Q: What does r2SCAN meta-GGA give for CdHg2Te3 [Cmc2_1] (remark: doubtful: the gap is so narrow that the bands may be crossed or inverted)?
A: The computed energy band gap is 0.10 eV.

Task: estimate the revPBE0 result for Cd3Se2Te [I-4m2].
Answer: computed energy band gap 1.97 eV

Q: What does r2SCAN+SOC give for Hf2ZrTi3N6 [C2/m] (-0.8% uniaxial strain parallel to [100])?
A: The computed energy band gap is 0.00 eV.

Task: estimate the rMS-RPBEl result for ordered Ta0.5Nb0.5Si2 [Cm].
Answer: computed energy band gap 0.00 eV

Task: estimate the rev-vdW-DF2 result for SnSTe [P6_3mc].
Answer: computed energy band gap 0.00 eV

Q: What does HSE06 hybrid DFT give for CoHgC4N4Se3S [P1] (same cell size and shape as CdHgC4N4Se3S)?
A: The computed energy band gap is 3.05 eV.

Q: What does HSE06 hybrid DFT give for AlBP2 [R3m]?
A: The computed energy band gap is 1.36 eV.

Q: What does vdW-DF2 give for MgPtZn [Pm]?
A: The computed energy band gap is 0.00 eV.

Task: estimate the HSE06 hybrid DFT result for LiZn2GaSe4 [I-42m].
Answer: computed energy band gap 2.70 eV

Task: estimate the GGA-PBEsol result for 4H-carborundum.
Answer: computed energy band gap 2.11 eV
As measured, it has a band gap of 3.2 eV (4H, indirect).

Q: What does AM05 give for dinickel orthosilicate spinel?
A: The computed energy band gap is 0.51 eV.

Task: estimate the WC result for NiAl4Pb [P4/mmm].
Answer: computed energy band gap 0.00 eV

Task: estimate the HSE06 hybrid DFT result for Rb2LiIrBr6 [P-3m1] ((11-20) plane strained biaxially by -2.4%).
Answer: computed energy band gap 3.08 eV

Q: What does r2SCAN meta-GGA give for Al4SbPBi2 [I-4]?
A: The computed energy band gap is 0.99 eV.

Q: What does DFT-LDA give for Pt2PdGa [Fmmm]?
A: The computed energy band gap is 0.00 eV.

Q: What does GGA-PBEsol give for Mg2CdZn2S5 [I-4m2] ((001) plane strained biaxially by +1.5%)?
A: The computed energy band gap is 2.13 eV.